Simulation summary

ZnPbTe₂, 2D form, in-plane ε_xx = ε_yy = +0.5% by revPBE+D3(BJ) (remark: doubtful) -> CBM depth below vacuum 3.9 eV
SnS₂, 2D form by LAK -> CBM depth below vacuum 5.0 eV
WS2, sheet by DFT-PBEsol -> CBM depth below vacuum 3.8 eV
ZrS₂, 2D form by LAK -> CBM depth below vacuum 5.2 eV
ZrSSe, sheet by DFT-PBEsol (remark: doubtful) -> CBM depth below vacuum 5.2 eV
Zr₂S₃Se, 2D form by rVV10 -> CBM depth below vacuum 5.4 eV
GeNBr, 2D form by DFT-r2SCAN -> CBM depth below vacuum 4.9 eV
MnCl₂, 2D form, at the lattice parameters of CoCl₂ by DFT-HSE06 -> CBM depth below vacuum 3.5 eV
GaTe, 2D form, +2% in-plane uniaxial strain perpendicular to the shortest lattice vector by DFT-HSE06 -> CBM depth below vacuum 3.6 eV
GeSc2Se2Te2, sheet by DFT-PBE (remark: doubtful) -> CBM depth below vacuum 5.8 eV
As₂STe₂, 2D form, at the lattice parameters of Sb₂STe₂ by DFT-PBE (remark: doubtful) -> CBM depth below vacuum 5.8 eV
BiSbSe3, sheet by DFT-PBE -> CBM depth below vacuum 5.1 eV
Sb₂SeTe₂, 2D form by DFT (LDA) (remark: doubtful) -> CBM depth below vacuum 4.9 eV
Bi₄S₃Se₃, 2D form by DFT-PBE -> CBM depth below vacuum 4.5 eV
MoWS₄, 2D form, uniaxially strained by +0.75% along a shortest lattice vector by DFT-HSE06 -> CBM depth below vacuum 4.1 eV
GeBi2Te4, sheet, +1% biaxial strain in its plane by DFT-PBEsol -> CBM depth below vacuum 4.4 eV
AuBr, 2D form by DFT-PBEsol -> CBM depth below vacuum 3.4 eV
Ge₂SSe, 2D form by DFT-PBE -> CBM depth below vacuum 3.2 eV
HfS₂, 2D form by DFT-HSE06 -> CBM depth below vacuum 5.1 eV
TiZrHf₂S₈, 2D form by DFT-PBEsol -> CBM depth below vacuum 5.6 eV
HfZrSiGeTe8, sheet, +1% uniaxial strain along a shortest lattice vector by HSE06@PBE -> CBM depth below vacuum 3.7 eV
Sn₂Pb₂I₇Br, 2D form, in-plane ε_xx = ε_yy = +4% by DFT (LDA) (remark: doubtful) -> CBM depth below vacuum 4.7 eV
SiV₂MoO₁₀, 2D form by DFT (LDA) -> CBM depth below vacuum 6.6 eV
BiSb₃S₆, 2D form by DFT-PBEsol (remark: doubtful: the cells may differ in a second way, such as a distortion that only some of them made, so their differences needn't come from the stated change) -> CBM depth below vacuum 3.9 eV